DFT results

Calculations on TiBr2F in Immm with r²SCAN+U+rVV10 yield a nearest neighbours (Ti–F) of 1.95 Å and a nearest neighbours (Ti–Br) of 2.59 Å. With r²SCAN+U, we obtain for NiFeO(PO4) in Pnma a nearest neighbours (P–O) of 1.52 Å, a nearest neighbours (Fe–O) of 1.89 Å and a nearest neighbours (Ni–O) of 2.04 Å. Calculations on Ga4As3N in P-43m with r²SCAN yield a nearest neighbours (Ga–N) of 2.07 Å and a nearest neighbours (Ga–As) of 2.42 Å. Calculations on La2Co3 in P-3m1 with r²SCAN+rVV10 yield a nearest neighbours (Co–Co) of 2.37 Å and a nearest neighbours (La–Co) of 2.72 Å. Calculations on Au(SeO3)Cl in P-1 with r²SCAN+rVV10 yield a nearest neighbours (Se–O) of 1.71 Å, a nearest neighbours (Au–O) of 1.98 Å and a nearest neighbours (Au–Cl) of 2.27 Å. Calculations on ThOBr in R-3m with r²SCAN+rVV10 yield a nearest neighbours (Th–O) of 2.35 Å and a nearest neighbours (Th–Br) of 3.11 Å. Calculations on In7AlP8 in F-43m with r²SCAN+rVV10 yield a nearest neighbours (Al–P) of 2.41 Å and a nearest neighbours (In–P) of 2.52 Å. With r²SCAN, we obtain for Ba2IrCuAl4 in Amm2 a nearest neighbours (Cu–Al) of 2.50 Å, a nearest neighbours (Ir–Al) of 2.53 Å, a nearest neighbours (Ba–Ir) of 3.22 Å and a nearest neighbours (Ba–Cu) of 3.30 Å. With r²SCAN, we obtain for CrFeP in Pnma a nearest neighbours (Fe–P) of 2.19 Å and a nearest neighbours (Cr–P) of 2.46 Å. Calculations on CaNi2O3(O2) in Pmmn with r²SCAN yield a nearest neighbours (O–O) of 1.47 Å, a nearest neighbours (Ni–O) of 1.80 Å and a nearest neighbours (Ca–O) of 2.29 Å. With r²SCAN, we obtain for TiMoN2 in Pmmn a nearest neighbours (Mo–N) of 2.13 Å and a nearest neighbours (Ti–N) of 2.13 Å. Calculations on CaCo2Cl6 in C2/m with r²SCAN+U+rVV10 yield a nearest neighbours (Co–Cl) of 2.24 Å and a nearest neighbours (Ca–Cl) of 2.68 Å.